When ZrMoP (space group P-62m, #189) is calculated with r²SCAN, the formation energy from the elements is -1.07 eV/atom.

When Ba3Pt in contact with amorphous HfO2 is calculated with r2SCAN with HSE06 band edges (remark: a learned potential made the glass; doubtful), the ΦBp is 4.64 eV.

When Al3Co in contact with amorphous ZrO2 is calculated with r²SCAN (remark: a learned potential made the glass), the workfunction of the detached gate metal is 4.12 eV and the work of separation W_sep without relaxation is 1.94 J m-2.

We ran a dielectric-dependent hybrid with spin–orbit coupling on the Ca0.5Pb0.5Zr0.5Hf0.5O3/KTaO3 heterojunction, coherently strained to (001)-oriented SrSnO3 and found that its valence band step from KTaO3 to Ca0.5Pb0.5Zr0.5Hf0.5O3 is 0.962 eV, its calculated bandgap of Ca0.5Pb0.5Zr0.5Hf0.5O3 is 4.48 eV and its calculated bandgap of KTaO3 is 3.66 eV.

We ran r²SCAN on Ta3In in contact with amorphous ZrO2 (remark: a learned potential made the glass; this method failed a lab check: effective work function on HfO₂) and found that its effective work function of the metal on the dielectric is 3.95 eV.

When Fd-3m La2Hf2O7(110) with a R3m GeTe(11-20) overlayer is calculated with r2SCAN+rVV10 with HSE06 band edges, the valence band step from La2Hf2O7 to GeTe is 3.04 eV and the conduction band step from La2Hf2O7 to GeTe is -2.16 eV.

We ran r²SCAN on Gd on a ZnS(110) substrate and found that its interfacial energy σ is -4.33 J m-2.

We ran r2SCAN+rVV10 with HSE06 band edges on a vertical PtSTe/WSSe heterostructure of monolayers and found that its conduction band step from WSSe to PtSTe is -0.430 eV.